Formula & Symmetry & System & Method & Remark & Result \\
\hline
BaLaTi$_2$O$_5$ & #123 & - & r2SCAN+D3(BJ)+SOC & - & D(E) averaged from about 0.4 eV below to about 0.4 eV above E$_F$ 0.351 states/eV per atom \\
Ba3Sr3Ca8 & P-1 & neutral Sr-on-Ca antisite (next to 4 Ba, 6 Ca and 2 Sr), 28-atom cell & DFT (PBEsol) & - & D(E) averaged from about 0.4 eV below to about 0.4 eV above E$_F$ 1.421 states/eV per atom \\
SrAuSbSe3 & P21/m & Y substituting for Sr, 1 in 4 & OFR2 & - & D(E) averaged from about 0.4 eV below to about 0.4 eV above E$_F$ 0.167 states/eV per atom \\
NbMoGe$_4$ & #12 & - & HISS & - & D(E) averaged from about 0.4 eV below to about 0.4 eV above E$_F$ 0.239 states/eV per atom \\
C15 TiCr$_2$ & - & Cu incorporated on the Ti sublattice, 1 out of 8 & DFT (r2SCAN) & - & D(E) averaged from about 0.4 eV below to about 0.4 eV above E$_F$ 0.834 states/eV per atom \\
Y$_2$Pd$_5$Ge$_2$ & #123 & - & DFT-LDA & - & D(E) averaged from about 0.4 eV below to about 0.4 eV above E$_F$ 0.364 states/eV per atom \\
PdAu$_{14}$In & #38 & neutral Pd antisite on the Au site (site 3 of 7), simulation box of 32 atoms & HSE12s & - & D(E) averaged from about 0.4 eV below to about 0.4 eV above E$_F$ 0.221 states/eV per atom \\
TiFe$_4$Au & #216 & Mn incorporated on the Ti sublattice, 1 out of 4 & MS-B86bl & doubtful & D(E) averaged from about 0.4 eV below to about 0.4 eV above E$_F$ 0.781 states/eV per atom; spin polarization near E$_F$ -41.96 %; net spin magnetic moment per cell 40.8 μ_B; largest atomic spin magnetic moment 3.889 μ_B \\